all-amorphous Al₂O₃-on-In₃GaZn₂O₈ stack, O vacancy with added N (charge +4; spin moment 1 μB; 6.9 Å into the amorphous In3GaZn2O8 from the interface; nearest its centre are N at 0.0 Å, O at 1.3 Å and O at 1.4 Å) in a stack | PBEsol on HSE06 geometries (remark: atoms' shifts narrowly missed their lab check; one small model of the interface; includes a wider rearrangement of the stack; an unsure alignment; atoms move off their sites) | defect-induced In 3d BE shift in the initial-state approximation (one atom, 3.4 Å from the defect center) 0.44 eV | defect-induced O 1s BE shift in the initial-state approximation (one atom, 3.5 Å from the defect center) 0.90 eV | defect-induced O 1s BE shift in the initial-state approximation (one atom, 3.7 Å from the defect center) 0.57 eV | defect-induced In 3d BE shift in the initial-state approximation (one atom, 3.8 Å from the defect center) 0.28 eV